Within HSE03, Sb substituting for Te in VTeSe4 (space group C2/m) (1 in 6) is found to have a net spin moment of the cell of 7.048 μB and a largest spin moment on one atom of 1.730 μB.

An arsenic atom occupying an oxygen lattice site in cubic Y2O3 (space group Ia-3, no. 206) (substituted fraction x = 1/24) was studied in AM05, where its theoretical gap between filled and empty levels equals 0.468 eV.

A (110)-oriented surface of tetragonal Nb2MoNi intermetallic (space group P4/mmm, no. 123) (6.8 Å thin film) was studied in HSE06 (remark: doubtful: it includes the strain energy of another functional's geometry), where its surface energy equals 2.45 J/m².

A neutral indium-on-gold antisite in tetragonal ScAuIn5 intermetallic (space group P4/mmm, no. 123) (vs. pure elements, 28 atoms/cell) was studied in r2SCAN, where its formation energy equals 1.51 eV.

ScHfN (space group P3m1) was studied in PBEsol, where its lowest optical phonon at the zone centre (negative if imaginary) equals 175.0 cm⁻¹.

Within LDA, a (11-20)-oriented surface of trigonal NiPt intermetallic (space group P3m1, no. 156) (6.7 Å thin film) is found to have a magnetic moment of 0.51 μB per atom.

A (001)-oriented surface of orthorhombic Ta6W5Ru intermetallic (space group Immm, no. 71) (6.8 Å thin film) was studied in N12, where its work function equals 4.53 eV.

The neutral oxygen interstitial in trigonal Sc3Cu2Zn intermetallic (space group P-3m1, no. 164) (vs. pure elements, 36 atoms/cell) was studied in r2SCAN, where its formation energy equals -4.44 eV.